r2SCAN+D4 run on Si₅Te₈I₂Br₂ (space group P1) finished: energy above competing phases = 31 meV/atom
r2SCAN+U run on Fe2VO5 (space group C2/c) finished: energy above competing phases = 50 meV/atom
r2SCAN+U run on InVF₆ (indium vanadium fluoride) (space group Imma) finished: energy above competing phases = 23 meV/atom
rev-vdW-DF2 run on AgCO₃ (space group Ama2) finished: energy above competing phases = 51 meV/atom, states at Fermi level = 0.38 per eV per atom
DFT (PBE) run on CaO·H2O (space group Pnma) finished: energy above competing phases = 147 meV/atom
r2SCAN+U run on PbFeGaO₄ (lead iron gallium oxide) (space group C2) finished: energy above competing phases = 25 meV/atom
DFT (r2SCAN) run on SiO₂N (space group R3) finished: energy above competing phases = 19 meV/atom
DFT (PBE) run on BaI₂O₆ (space group C2/c) finished: energy above competing phases = -149 meV/atom
DFT (PBE) run on LiI (space group C2/c) finished: energy above competing phases = 34 meV/atom
r2SCAN+U run on NaCoF₄ (sodium cobalt fluoride) (space group Fdd2) finished: energy above competing phases = 58 meV/atom
HSEsol run on NaLi₃Cl₄ (sodium lithium chloride) (space group I4̄2m) finished: energy above competing phases = 41 meV/atom
r2SCAN+U run on TcMnI₃Br₃ (space group P1) finished: energy above competing phases = 17 meV/atom
r2SCAN+U run on FeRhF₆ (iron rhodium fluoride) (space group R3̄) finished: energy above competing phases = 22 meV/atom
hybrid DFT (HSE06) run on ZnAl₃TiN₅ (zinc aluminum titanium nitride) (space group P3m1) finished: energy above competing phases = 37 meV/atom
DFT (r2SCAN) run on intermetallic Co₂WAl (space group Fm3̄m) finished: energy above competing phases = 74 meV/atom
r2SCAN+rVV10 run on K₂Te₃ (potassium telluride) (space group Pnma) finished: energy above competing phases = -29 meV/atom
DFT (r2SCAN) run on KFeCuAs₂ (potassium iron copper arsenide) (space group I4̄m2) finished: energy above competing phases = -9 meV/atom, states at Fermi level = 0.44 per eV per atom
DFT (r2SCAN) run on KSn₂IrS₆ (potassium tin iridium sulfide) (space group C2/m) finished: energy above competing phases = 8 meV/atom
r2SCAN+U run on Na2Lu2FeO5 (space group P1) finished: energy above competing phases = 34 meV/atom
DFT (r2SCAN) run on Cs₃Mn₂Fe₄As₆ (cesium manganese iron arsenide) (space group Immm) finished: energy above competing phases = 7 meV/atom, states at Fermi level = 0.32 per eV per atom
DFT (r2SCAN) run on Rb2FeVO5 (space group P21) finished: energy above competing phases = 20 meV/atom
r2SCAN+rVV10 run on K₂SiO₃ (space group C2/m) finished: energy above competing phases = 34 meV/atom
DFT (r2SCAN) run on Ca₃Pt₂Cu₂Si₄ (calcium platinum copper silicide) (space group Immm) finished: energy above competing phases = 36 meV/atom
DFT (r2SCAN) run on B₂O₃-II finished: energy above competing phases = 11 meV/atom
r2SCAN+U+rVV10 run on Mn4NCl5 (space group C2/m) finished: energy above competing phases = 49 meV/atom
DFT (r2SCAN) run on Ti7Ta2C6 (space group R-3) finished: energy above competing phases = 63 meV/atom, states at Fermi level = 0.69 per eV per atom
DFT (r2SCAN) run on Na₂WTcO₆ (sodium tungsten technetium oxide) (space group P2₁/c) finished: energy above competing phases = 16 meV/atom
DFT (r2SCAN) run on Zr5Os4Cu (space group P4/nmm) finished: energy above competing phases = 12 meV/atom, cohesive energy = 7.00 eV/atom, states at Fermi level = 0.54 per eV per atom
r2SCAN+rVV10 run on FeO(OH)·2H₂O (space group P2₁) finished: energy above competing phases = 57 meV/atom
r2SCAN+rVV10 run on KIn₃Br₄ (potassium indium bromide) (space group R3m) finished: energy above competing phases = 31 meV/atom
DFT (r2SCAN) run on CoRuP (space group Pnma) finished: energy above competing phases = -22 meV/atom, states at Fermi level = 0.51 per eV per atom
DFT (PBE) run on CsCuCl₂ (cesium copper chloride) (space group I4̄2d) finished: energy above competing phases = 48 meV/atom